HSE06 on r²SCAN geometries gives an O atom (bonded to 2 Ga and 1 Zn; 3.04 Å from the defect) (the lower in coupling of 2 such) at an O vacancy with one H 2.9 Å away (charge -1; as H on metal; the missing O was bonded to 3 Ga; the metals nearest to the vacant site are Ga at 1.5 Å, Ga at 1.6 Å, Ga at 2.1 Å, Ga at 3.1 Å and Ga at 3.5 Å) in a-Ga-Zn-O (cation ratio Ga:Zn = 5:1) (remark: such values missed their lab check; a learned potential made the glass; metals trap two of the electrons) a quadrupole coupling C_Q of ¹⁷O of 5.72 MHz.
TASK predicts that an O vacancy decorated with 2 H atoms in the interfacial region of orthorhombic Hf₀.₅Zr₀.₅O₂(100) on amorphous SiO₂ (distance from interface 1 into the amorphous SiO₂: 0.6 Å) (remark: one site in one model; shallow levels aren't counted; the passivant doesn't stay bonded at the defect; includes a wider rearrangement of the stack) has a stable charge with the Fermi level at the VBM of orthorhombic Hf0.5Zr0.5O2 of 4 e and a stable charge with the Fermi level at the CBM of orthorhombic Hf0.5Zr0.5O2 of 0.00 e.
LAK on r²SCAN geometries gives an In atom (bonded to 6 O; 3.52 Å from the defect) at interstitial H (charge -1; as H on metal; nearest metals Zn at 1.7 Å, Zn at 1.7 Å, Zn at 2.1 Å, In at 3.4 Å and Zn at 3.5 Å) in a-In-Zn-O (cation ratio In:Zn = 1:1) (remark: such values missed their lab check, which had only other elements; a learned potential made the glass; usually not the lowest form at this charge; includes a lasting rearrangement of the glass) a quadrupole coupling C_Q of ¹¹⁵In of 242 MHz.
binary-encounter-Bethe (BEB) theory on G0W0 levels//ωB97X-D3(BJ) gives gaseous CdI2 (name: cadmium diiodide) (remark: not checked against measurements) an electron-impact ionization rate coefficient (Maxwellian electrons, kT = 2 eV) of 8.1e-16 m³/s, an electron-impact ionization rate coefficient (Maxwellian electrons, kT = 3 eV) of 5.8e-15 m³/s, an electron-impact ionization rate coefficient (Maxwellian electrons, kT = 5 eV) of 3.2e-14 m³/s and an electron-impact ionization rate coefficient (Maxwellian electrons, kT = 10 eV) of 1.4e-13 m³/s.
r²SCAN+rVV10 predicts that the etch reaction 1/2 Ga2O3(s) + 3 HCl(g) + 2 NMe3(g) → GaCl3(NMe3)2(g) + 1.5 H2O(g) of bulk Ga2O3 (C2/m) has an overall reaction energy per atom removed of -2.40 eV.
r²SCAN on HSE06 geometries predicts that the Mg–Be complex (Mg(Al)–Be(Al)) in w-AlN (charge state 0, total spin 1, approximate point group C1) has a net spin on all the Al atoms of 0.01 electrons, a net spin on all the Be atoms of 0.00 electrons, a net spin on all the Mg atoms of 0.03 electrons and a net spin on all the N atoms of 1.96 electrons.
r²SCAN+rVV10 predicts that a gain peak (mostly the symmetric C-H stretch of CH3 bonded to Si) in the infrared difference spectrum (after less before, reacting groups only, field normal to the surface, 20 cm-1 line width) of the step O-H* + SiMe3(NMe2) → O-SiMe3* + HNMe2 on TiN(111), with a full layer of O in the places of the next N, and H on one O in three (0.9 nm² cell) (remark: such values missed their lab check in r2SCAN+rVV10; an idealized termination; the product may have lower forms) has a harmonic wavenumber of 3018 cm-1.
r²SCAN+rVV10 gives the reaction Al(CH3)2* → AlCH3* + CH3(g) (desorption of a radical) at a surface P atom on GaP (110) surface, otherwise clean (lateral cell area of 1.25 nm²) (remark: not checked against measurements) a desorption energy of 2.59 eV.
DFT-LDA predicts that RP-phase Sr₄Ti₃O₁₀ co-doped with 1 K at the Sr site and 1 Ta at the Ti site per 2 f.u. (lowest-energy ordering found, relaxed to zero stress, SG C2, in-plane axes of the ideal Ruddlesden-Popper cell labeled a ≤ b) (remark: not checked against measurements; includes local shifts around the defects) has a mean polar displacement of Ti along a of 0.000 Å, a mean polar displacement of Ti along b of 0.000 Å, a mean polar displacement of Ti along c of 0.063 Å and an ionic polarization from formal charges of 7.2 μC/cm².
r²SCAN+rVV10 predicts that a short-circuited oxide capacitor of tetragonal BaTiO₃ (001) (P4mm) on SrRuO₃(001) and under SrMoO₃(001), both electrodes with SrO termination (17 cation planes thick, ending in TiO2, cubic perovskite SrRuO3 and cubic perovskite SrMoO3 strained to fit the film, abrupt single-domain model, polarized away from the top interface, at the interface that the polarization points toward) (remark: not checked against measurements) has an areal density of contacts from the film's Ti to the electrode's Sr of 25.4 per nm², a shortest length of contacts from the film's Ti to the electrode's Sr of 3.41 Å, a mean length of contacts from the film's Ti to the electrode's Sr of 3.41 Å, an areal density of contacts from the film's Ba to the electrode's Sr of 6.4 per nm², a shortest length of contacts from the film's Ba to the electrode's Sr of 3.99 Å and a mean length of contacts from the film's Ba to the electrode's Sr of 3.99 Å.
HSE predicts that Zr replacing Zn (Zr(Zn)) in sphalerite (ZnS) has a zero phonon line (hole capture at charge +1) of 1.70 eV, a relaxation energy (hole capture at charge +1) of 0.39 eV, a mean phonon energy (hole capture at charge +1) of 37 meV, a lower bound on the Huang Rhys factor (hole capture at charge +1) of 10.5, a classical barrier to nonradiative capture (hole capture at charge +1) of 1.11 eV and an emission peak if radiative (hole capture at charge +1) of 1.32 eV.
harmonic transition-state theory on rev-vdW-DF2 gives SiH₂I₂* dissociation into SiHI₂* and H* on Si-terminated Mo₃Si(110) with 8.9 preadsorbed Cl atoms per nm² (lateral cell area: 1.35 nm²) (remark: this method missed its lab check on clean surfaces' barriers; the barrier may be too high, as the path starts above the reactants' lowest state; the surface itself rearranges; the layer rearranges into a higher form than its reference, and a lower one may exist) a log10 of the reaction probability per collision from the gas (300 °C, if the layer doesn't block it) of -23.0.
r²SCAN gives the Mg–C complex (Mg(Zr)–C(O)) in m-ZrO₂ (global-minimum configuration found for each charge state) (remark: not checked against measurements) a lowest principal value of the elastic dipole (positive if it expands the crystal) (charge +4, Fermi level at the valence band top) of 4.6 eV, a middle principal value of the elastic dipole (positive if it expands the crystal) (charge +4, Fermi level at the valence band top) of 13.5 eV and a highest principal value of the elastic dipole (positive if it expands the crystal) (charge +4, Fermi level at the valence band top) of 23.3 eV.
r²SCAN ΔSCF on r²SCAN+rVV10 geometries predicts that a C atom (in C8H12Pt; bonded to 3 H and Pt; C-Pt 2.00 Å) of reacted Pt(MeCp)Me3 (split into C9H15Pt (on N and Si) and H (on N)) on pristine β-Si₃N₄(0001) (surface coverage 0.67 nm⁻²) (remark: not checked against measurements; the surface is metastable, as it has a lower form; other products may be lower) has a core-level C 1s binding-energy shift (relative to C bonded to 3 H and Pt in gaseous Pt(MeCp)Me3) of 1.13 eV, an initial-state part of the C 1s shift (relative to C bonded to 3 H and Pt in gaseous Pt(MeCp)Me3) of 2.46 eV and a final-state (screening) part of the C 1s shift (relative to C bonded to 3 H and Pt in gaseous Pt(MeCp)Me3) of -1.33 eV.
rev-vdW-DF2 gives Ti(N(CH3)2)2Cl2 adsorbed on Si-terminated C49-TiSi2(021) (axes a < c < b) (remark: some starts fell apart, so it may be short-lived) a zero-point energy change on adsorption of 0.08 eV, a net Bader charge on the adsorbate of -0.96 e, a work function change on adsorption (one adsorbate per 1.36 nm²) of -0.57 eV and a highest harmonic wavenumber of the adsorbate of 3018 cm-1.
r²SCAN+rVV10 with HSE06 band edges predicts that Sc on Bi's site in rhombohedral Bi2Se3 (R-3m) (in the growth that favours it most, with chemical potentials relative to the elements of -3.85 eV for Sc and 0 eV for Bi) (remark: not checked against measurements) has a formation energy with Fermi level at valence band top (charge +2) of 0.78 eV, a formation energy with Fermi level at valence band top (charge 0) of 0.24 eV and a formation energy with Fermi level in mid gap of 0.24 eV.
r²SCAN+rVV10 predicts that the reaction Ta-O-H* + InMe3 → Ta-O-InMe2* + CH4 (next cycle's ligand exchange; following O-H* + TaCl5 → O-TaCl4* + HCl and then O-TaCl4* + H2O → O-TaCl3(OH)* + HCl and then O-TaCl3(OH)* + H2O → O-TaCl2(OH)2* + HCl and then O-TaCl2(OH)2* + H2O → O-TaCl(OH)3* + HCl and then O-TaCl(OH)3* + H2O → O-Ta(OH)4* + HCl; the grafted Ta is bonded to one O and one OH of the surface) on hydroxylated α-cristobalite SiO₂(101) (single silanols, 4.9 OH/nm²) (lateral cell size 1.63 nm²) has a change in the cell's outward dipole (after the step, with any gaseous product gone, from the surface before the step) of 0.11 e Å.
binary-encounter-Bethe (BEB) theory on G0W0 levels//ωB97X-D3(BJ) predicts that gaseous SiF3(NH3) (name: amminetrifluorosilicon) (remark: not checked against measurements) has an electron-impact ionization rate coefficient (Maxwellian electrons, kT = 2 eV) of 1.8e-16 m³/s, an electron-impact ionization rate coefficient (Maxwellian electrons, kT = 3 eV) of 1.3e-15 m³/s, an electron-impact ionization rate coefficient (Maxwellian electrons, kT = 5 eV) of 8.3e-15 m³/s and an electron-impact ionization rate coefficient (Maxwellian electrons, kT = 10 eV) of 4.9e-14 m³/s.
harmonic transition-state theory on rev-vdW-DF2 gives the reaction Ru(CH2CHCHCH2)(PhEt)* → Ru(cyclo[C(CH2CH2)CHCHCHCHCH])(CH2CHCHCH2)* + H* on Ru(10-15) precovered with 1.2 PhEt per nm² (1.69 nm² cell, PhEt: ethylbenzene) (remark: this method missed its lab check on clean surfaces' barriers; the barrier may be too high, as the path starts above the reactants' lowest state; may be too fast, as any rise to the separated fragments isn't counted) a log10 of the reaction probability per collision from the gas (300 °C, if the layer doesn't block it) of 0.0.
r²SCAN gives a Zn atom (bonded to 4 O; 2.31 Å from the defect) at an O vacancy (charge +2; the missing O was bonded to 1 In, 1 Ga and 1 Zn; nearest metals In at 2.1 Å, Zn at 2.3 Å, Ga at 2.6 Å, Ga at 3.7 Å and Ga at 3.9 Å) in In-Ga-Zn oxide (amorphous, 1:2:1 metal atomic ratio) (remark: such values missed their lab check; a learned potential made the glass; the sign means little, as η is near 1) a quadrupole coupling C_Q of ⁶⁷Zn of -36.7 MHz and a field-gradient asymmetry η of 0.98.
rev-vdW-DF2 gives an ordered monolayer of the phosphonic acid C8H19O3P (R-PO(OH)2 → RPO3H* + ½ H2, R = octyl) on pristine (100) face of TiC (3.57 molecules/nm², 1 per cell) (remark: this kind of calculation missed its lab check; such tilts were far too large) a tilt of the tails from the surface normal of 52 degrees.
r²SCAN+rVV10 gives a short-circuited Cu(111)/wurtzite Ga₀.₆₇Sc₀.₃₃N(0001)/Cu(111) capacitor (film thickness: 8 cation planes, alloy order: zigzag minority-cation chains, electrodes: fcc Cu strained to the film, interfaces: abrupt, single domain, plane order: tail to head of P) (remark: not checked against measurements) a density of states at the Fermi level in cation plane 7 of 0.023 per eV per cation and a density of states at the Fermi level in cation plane 8 of 0.092 per eV per cation.
r²SCAN on r²SCAN+rVV10 geometries gives one HCl molecule in GeSe₂ (amorphous) (lowest-energy site in one cell, centered 3.51 Å from the nearest atom of the pristine glass, shortest contact H–Se 2.40 Å) (remark: not checked against measurements; a learned potential made the glass) a solution energy (from the free gas, negative if bound) of -0.23 eV.
binary-encounter-Bethe (BEB) theory on G0W0 levels//ωB97X-D3(BJ) predicts that gaseous SnF4(PMe3) (name: tetrafluoro(trimethylphosphine)tin) (remark: not checked against measurements) has an electron energy at the peak of the ionization cross section of 88 eV.